First-principles data

D024 TiPt3 (P63/mmc), +0.5% biaxial strain in the (10-10) plane by PET-OMAD-S (machine-learned potential) → strain energy 1.012 meV atom⁻¹, direction-averaged in-plane stress σip (positive for tension) 2.168 GPa
SnSi7C2Ge6 (R3m, #160), (0001) plane strained biaxially by +1.6% by PET-OMat-S (machine-learned potential) → strain energy 5.444 meV atom⁻¹, direction-averaged in-plane stress σip (positive for tension) 2.729 GPa